Q: What does PET-OMAD-S (machine-learned potential) give for RbC8 in Fddd (-0.75% uniaxial strain along [010])?
A: The mean atomic volume is 13.1 Å^3/atom.